Computed values

Crystal; Symmetry; Method; Volume per atom [A^3/atom]
Y4NiS3; R-3m; DFT-LDA; 20